{"formula": "ferroelectric lithium metatantalate", "sg": "R3c, No. 161", "case": "started as Cc", "xc": "GGA-PBEsol", "remark": "doubtful: it includes the strain energy of another functional's geometry", "relative energy vs. the C2/c polymorph [meV atom⁻¹]": -56.28}
{"formula": "rutile germanium oxide", "xc": "MACE-MPA-0 (machine-learned potential)", "relative energy vs. the C2/c polymorph [meV atom⁻¹]": -14.14}
{"formula": "tantalum(V) oxide (Ta2O5)", "sg": "I4/mmm, No. 139", "xc": "SCAN", "remark": "doubtful: it includes the strain energy of another functional's geometry", "relative energy vs. the C2/c polymorph [meV atom⁻¹]": 177.9}
{"formula": "high quartz (silicon(IV) oxide)", "xc": "non-SCC DFTB (tight binding)", "relative energy vs. the C2/c polymorph [meV atom⁻¹]": -3.31}
{"formula": "niobia (Nb2O5)", "sg": "P21/m, No. 11", "xc": "MACE-MPA-0+D3(BJ) (machine-learned potential)", "relative energy vs. the C2/c polymorph [meV atom⁻¹]": 53.81}
{"formula": "SbO2", "sg": "Fm-3m", "xc": "r2SCAN meta-GGA", "remark": "doubtful", "relative energy vs. the C2/c polymorph [meV atom⁻¹]": 504.9}
{"formula": "anatase (titanium(IV) oxide)", "xc": "GGA-PBE", "remark": "doubtful: it includes the strain energy of another functional's geometry", "relative energy vs. the C2/c polymorph [meV atom⁻¹]": -43.84}
{"formula": "β-nickel diarsenide", "xc": "GGA-PBE", "remark": "doubtful: it includes the strain energy of another functional's geometry", "relative energy vs. the C2/c polymorph [meV atom⁻¹]": -101.7}